First-principles data

## triclinic Ag₂Cl₈CrRb (P1̄)
DFT-HSE06 results
calculated least direct gap: 1.42 eV

## monoclinic GaH₂O₁₀P₃ (P2₁/c)
DFT-HSE06 results
calculated least direct gap: 7.40 eV
calculated band gap with spin-orbit coupling: 7.39 eV